Simulation summary

Compound	Symmetry	Functional	Drude plasma frequency [eV]	Root-mean-square Fermi velocity [×10⁵ m/s]	Bulk resistivity × electron mean free path [×10⁻¹⁶ Ω m²]	Minimum plasma energy ħω_p [eV]	Maximum plasma frequency [eV]	ρ × λ (best axis) [×10⁻¹⁶ Ω m²]
orthorhombic Fe₂SrAsN	Cmcm	r2SCAN	0.73	1.90	204	0.39	1.01	125
orthorhombic Bi₅InLa₂	Cmmm	r2SCAN+rVV10	4.64	6.83	16.9	4.22	5.07	14.6
NbZnAl2	P4/mmm	r2SCAN	5.76	7.36	11.6	5.60	6.08	11.5
trigonal ZrSc₃Ge₂C₂	P3m1	r2SCAN	4.32	7.57	21.3	0.82	5.25	14.3
Zr4AlC2P	P-6m2	r2SCAN	3.63	4.56	17.8	1.42	4.33	12.6
orthorhombic TiZr₃	Pmmn	r2SCAN	3.28	3.30	16.5	3.16	3.46	14.0
orthorhombic Pd₄ScY₃	Pmmm	r2SCAN	5.61	6.57	10.6	5.10	6.05	9.38
monoclinic GaNi₂La₃	P2₁/c	r2SCAN	1.58	1.62	34.4	1.49	1.65	30.6
tetragonal Cr₂V₃	I4/mmm	r2SCAN	6.17	4.41	6.00	5.16	6.61	5.24
hexagonal Nb₄C₂SbS	P-6m2	r2SCAN	4.57	5.20	13.2	3.79	4.92	12.0
Sc4MgIr5	P4/mmm	r2SCAN	5.12	8.30	16.6	5.08	5.22	15.0
PdPt2Bi2	R-3m	r2SCAN	6.71	9.91	11.0	5.23	7.33	9.15